compound & method & formation energy from the elements [eV per atom] \\
\hline
D022 NbAl$_{3}$ & DFT (r2SCAN) & -0.49 \\